| compound | symmetry | case | theory | remark | result |
|---|---|---|---|---|---|
| KRb3BeP2 | R3m | - | r2SCAN+D3(BJ)-ATM | - | highest zone-centre vibration of the computed cell 873.5 cm⁻¹; energy of mixing from Rb4BeP2 and K4BeP2 in the R-3m structure 6.601 meV/atom |
| fluorite ZrO<sub>2</sub> | - | - | HSE06 hybrid DFT | - | highest zone-centre vibration of the computed cell 703.3 cm⁻¹ |
| Cd<sub>2</sub>ZnSeSTe | No. 44 | - | PET-OMAD-S+D3(BJ) (machine-learned potential) | - | highest zone-centre vibration of the computed cell 293.9 cm⁻¹; energy of mixing from Cd2ZnS2Te and Cd2ZnSe2Te in the I-4m2 structure 2.966 meV/atom |
| Cs<sub>2</sub>TaOBr<sub>4</sub>Cl | No. 107 | - | r2SCAN meta-GGA | - | highest zone-centre vibration of the computed cell 932.2 cm⁻¹; energy of mixing from Cs2TaOCl5 and Cs2TaOBr5 in the I4mm structure 7.231 meV/atom |
| MoOBr<sub>4</sub> | No. 1 | - | r2SCAN+D3(BJ) | - | highest zone-centre vibration of the computed cell 965.7 cm⁻¹ |
| ordered InI<sub>0.5</sub>Cl<sub>0.5</sub>Br<sub>2</sub> | No. 1 | - | HSE06+D3 | - | highest zone-centre vibration of the computed cell 243.0 cm⁻¹; energy of mixing from InClBr2 and InIBr2 in the Cm structure 0.071 meV/atom |
| ordered Ge<sub>0.5</sub>Si<sub>2.5</sub>C | No. 82 | - | DFT-LDA | - | highest zone-centre vibration of the computed cell 718.7 cm⁻¹ |
| CaMnSi<sub>2</sub>O<sub>6</sub> | No. 148 | - | r2SCAN meta-GGA | - | highest zone-centre vibration of the computed cell 1084 cm⁻¹; largest spin moment on one atom 4.446 μB |
| Si<sub>5</sub>Ge | No. 156 | - | PET-OMat-S (machine-learned potential) | - | highest zone-centre vibration of the computed cell 493.7 cm⁻¹ |
| BaSr<sub>2</sub>V<sub>2</sub>O<sub>8</sub> | No. 160 | - | HSE06 hybrid DFT | - | highest zone-centre vibration of the computed cell 937.3 cm⁻¹ |
| Zn<sub>2</sub>SiO<sub>4</sub> | No. 36 | - | LC-ωPBE | - | highest zone-centre vibration of the computed cell 864.2 cm⁻¹ |
| Mg3Zn3S2Se2Te2 | P1 | - | r2SCAN meta-GGA | - | highest zone-centre vibration of the computed cell 350.6 cm⁻¹; energy of mixing from Zn3SSeTe and Mg3SSeTe in the Cm structure 32.05 meV/atom |
| CaMg<sub>5</sub>Ge<sub>2</sub>O<sub>2</sub> | No. 44 | - | MACE-MPA-0 (machine-learned potential) | - | highest zone-centre vibration of the computed cell 386.5 cm⁻¹ |
| AgF<sub>3</sub> | No. 167 | fixed CuF<sub>3</sub> cell | DFT-LDA | doubtful: it relaxed to a cell whose proportions differ from the given one's by over 8% | highest zone-centre vibration of the computed cell 621.1 cm⁻¹ |
| Ca<sub>3</sub>AlGa<sub>2</sub>Si<sub>2</sub>TaO<sub>14</sub> | No. 5 | - | SevenNet-0 (machine-learned potential) | - | highest zone-centre vibration of the computed cell 964.1 cm⁻¹; energy of mixing from Ca3Ga3Si2TaO14 and Ca3Al3Si2TaO14 in the P321 structure 0.032 meV/atom |
| Hf<sub>3</sub>ScTa<sub>4</sub>Ga<sub>4</sub> | No. 107 | - | PET-OMat-S (machine-learned potential) | - | highest zone-centre vibration of the computed cell 228.1 cm⁻¹; energy of mixing from ScTaGa and HfTaGa in the P4/nmm structure 4.484 meV/atom |
| KAlTe<sub>2</sub> | No. 140 | - | GGA-PBEsol | - | highest zone-centre vibration of the computed cell 335.5 cm⁻¹ |
| MnRu2Al | R-3m | - | CHGNet 0.3.0 (machine-learned potential) | - | highest zone-centre vibration of the computed cell 209.4 cm⁻¹ |
| RaBa<sub>2</sub>Se<sub>3</sub> | No. 164 | - | r2SCAN meta-GGA | - | highest zone-centre vibration of the computed cell 153.6 cm⁻¹ |
| ordered Al<sub>0.5</sub>In<sub>0.5</sub>OCl | No. 25 | - | HSE06+D3(BJ) | - | highest zone-centre vibration of the computed cell 757.3 cm⁻¹ |
| Ba<sub>3</sub>Sr<sub>3</sub>AsP<sub>2</sub>Br<sub>3</sub> | No. 8 | - | r2SCAN meta-GGA | - | highest zone-centre vibration of the computed cell 229.8 cm⁻¹; energy of mixing from BaSrPBr and BaSrAsBr in the R3m structure 0.534 meV/atom |
| HgInSbS | Cm | - | PET-OMAD-S+D3(BJ) (machine-learned potential) | - | highest zone-centre vibration of the computed cell 299.3 cm⁻¹ |
| BeCd<sub>3</sub>Te<sub>4</sub> | No. 215 | - | MACE-MPA-0+D3(BJ) (machine-learned potential) | - | highest zone-centre vibration of the computed cell 425.0 cm⁻¹ |
| ZnO | - | - | r2SCAN meta-GGA | - | highest zone-centre vibration of the computed cell 546.5 cm⁻¹ |
| ordered Cu<sub>2</sub>SnSTe<sub>0.5</sub>Se<sub>1.5</sub> | No. 1 | - | r2SCAN meta-GGA | - | highest zone-centre vibration of the computed cell 282.9 cm⁻¹; energy of mixing from Cu2SnSSe2 and Cu2SnSTe2 in the Cmc21 structure 5.948 meV/atom |
| PbHg2ZnTe2S2 | Pmm2 | - | r2SCAN meta-GGA | - | highest zone-centre vibration of the computed cell 241.4 cm⁻¹ |
| ordered Cd<sub>0.25</sub>Hg<sub>0.75</sub>Se | No. 221 | - | SevenNet-0 (machine-learned potential) | - | highest zone-centre vibration of the computed cell 145.8 cm⁻¹ |
| zinc blende MgS | - | - | HSE06 hybrid DFT | - | highest zone-centre vibration of the computed cell 344.2 cm⁻¹ |
| V2AgCuO6 | R3, #146 | - | DFT-LDA | - | highest zone-centre vibration of the computed cell 750.4 cm⁻¹; energy of mixing from CuVO3 and AgVO3 in the R-3 structure 25.30 meV/atom |
| SnSi<sub>2</sub>O<sub>6</sub> | No. 5 | - | GGA-PBEsol | - | highest zone-centre vibration of the computed cell 1053 cm⁻¹; energy of mixing from SiO2 and SnO2 in the P3221 structure 9.227 meV/atom |
| Cu<sub>2</sub>CdGeS<sub>3</sub>Se | No. 8 | - | HSE06 hybrid DFT | - | highest zone-centre vibration of the computed cell 379.6 cm⁻¹ |
| YbAgRuSi2 | F222 | - | PET-OMat-S (machine-learned potential) | - | highest zone-centre vibration of the computed cell 464.4 cm⁻¹; energy of mixing from YbRu2Si2 and YbAg2Si2 in the I4/mmm structure 118.4 meV/atom |